DFT results

r²SCAN run on Ca3ZnAl3Sn2 intermetallic (P-62m), (10-10) slab, 12.6 Å film finished: mean nearest-neighbour distance = 2.873 Å, extent of the slab's atomic coordinates along the surface normal = 11.40 Å, minimum nearest-neighbour distance = 2.763 Å
r²SCAN run on yttrium tantalum nitride (YTaN2) (R-3m), (10-10) slab, 3.7 Å film finished: mean nearest-neighbour distance = 2.103 Å, extent of the slab's atomic coordinates along the surface normal = 4.704 Å, minimum nearest-neighbour distance = 1.859 Å
r²SCAN run on pyrite-type rhodium dioxide, (110) slab, 5.1 Å film finished: mean nearest-neighbour distance = 1.908 Å, extent of the slab's atomic coordinates along the surface normal = 4.735 Å, minimum nearest-neighbour distance = 1.845 Å
r²SCAN run on rubidium silver indium chloride (RbAgInCl6) (C2), (100) slab, 13.8 Å film finished: mean nearest-neighbour distance = 2.534 Å, extent of the slab's atomic coordinates along the surface normal = 13.55 Å, minimum nearest-neighbour distance = 2.345 Å